Computed values

At the DFT-r2SCAN level, trigonal BaLaPt$_2$Zn$_2$ (#164) shows a mean Bader basin volume (Ba) of 27.9 Å³, a mean Bader basin volume (La) of 20.9 Å³, a mean Bader basin volume (Pt) of 30.3 Å³ and a mean Bader basin volume (Zn) of 18.2 Å³.
At the DFT-r2SCAN level, Cs3RuF6 (C2/m) shows a mean Bader basin volume (Cs) of 35.4 Å³, a mean Bader basin volume (Ru) of 12.2 Å³ and a mean Bader basin volume (F) of 16.1 Å³.
According to r2SCAN+rVV10, tetragonal C$_{16}$H$_{16}$BLiO$_{20}$ (#82) has a mean Bader basin volume (Li) of 3.1 Å³, a mean Bader basin volume (H) of 6.0 Å³, a mean Bader basin volume (B) of 1.2 Å³, a mean Bader basin volume (C) of 6.0 Å³ and a mean Bader basin volume (O) of 15.4 Å³.
According to DFT-r2SCAN, monoclinic Ca$_2$Ir$_2$Ga$_3$ (#12) has a mean Bader basin volume (Ca) of 14.0 Å³, a mean Bader basin volume (Ir) of 27.0 Å³ and a mean Bader basin volume (Ga) of 18.2 Å³.
According to DFT-r2SCAN, PdPt2Al2 (P4/mbm) has a mean Bader basin volume (Pd) of 17.8 Å³, a mean Bader basin volume (Pt) of 23.2 Å³ and a mean Bader basin volume (Al) of 5.0 Å³.
According to DFT-r2SCAN, tetragonal PrNiB$_4$ (#139) has a mean Bader basin volume (Pr) of 17.0 Å³, a mean Bader basin volume (Ni) of 11.6 Å³ and a mean Bader basin volume (B) of 8.9 Å³.
At the DFT-r2SCAN level, Ca3Mg9Rh2 (Immm) shows a mean Bader basin volume (Ca) of 16.5 Å³, a mean Bader basin volume (Mg) of 18.4 Å³ and a mean Bader basin volume (Rh) of 57.6 Å³.
According to r2SCAN+U, Zn2CoPoO6 (C2/c) has a mean Bader basin volume (Zn) of 10.6 Å³, a mean Bader basin volume (Co) of 9.1 Å³, a mean Bader basin volume (Po) of 12.1 Å³ and a mean Bader basin volume (O) of 13.2 Å³.
According to r2SCAN+rVV10, Pb5MnS6 (C2/m) has a mean Bader basin volume (Pb) of 24.2 Å³, a mean Bader basin volume (Mn) of 12.7 Å³ and a mean Bader basin volume (S) of 27.1 Å³.
At the DFT-r2SCAN level, hexagonal BaPt$_4$Ga$_6$ (#187) shows a mean Bader basin volume (Ba) of 23.1 Å³, a mean Bader basin volume (Pt) of 22.4 Å³ and a mean Bader basin volume (Ga) of 13.9 Å³.
At the r2SCAN+rVV10 level, triclinic B$_8$P$_4$Br$_6$ (#2) shows a mean Bader basin volume (B) of 8.1 Å³, a mean Bader basin volume (P) of 27.3 Å³ and a mean Bader basin volume (Br) of 40.6 Å³.
At the DFT-r2SCAN level, orthorhombic Ba$_2$Pt$_3$Ga (#25) shows a mean Bader basin volume (Ba) of 25.9 Å³, a mean Bader basin volume (Pt) of 28.5 Å³ and a mean Bader basin volume (Ga) of 19.9 Å³.
At the r2SCAN+rVV10 level, monoclinic LiTl$_3$Np$_2$Te$_6$ (#12) shows a mean Bader basin volume (Li) of 4.5 Å³, a mean Bader basin volume (Tl) of 31.9 Å³, a mean Bader basin volume (Np) of 22.4 Å³ and a mean Bader basin volume (Te) of 43.4 Å³.
According to DFT-r2SCAN, Na5TeO6 (C2/m) has a mean Bader basin volume (Na) of 8.2 Å³, a mean Bader basin volume (Te) of 8.6 Å³ and a mean Bader basin volume (O) of 16.5 Å³.
At the r2SCAN+rVV10 level, tetragonal In$_2$SnTe (#122) shows a mean Bader basin volume (In) of 29.6 Å³, a mean Bader basin volume (Sn) of 38.2 Å³ and a mean Bader basin volume (Te) of 46.1 Å³.
At the DFT-r2SCAN level, tetragonal TiPt$_6$Sb (#123) shows a mean Bader basin volume (Ti) of 8.7 Å³, a mean Bader basin volume (Pt) of 17.1 Å³ and a mean Bader basin volume (Sb) of 15.7 Å³.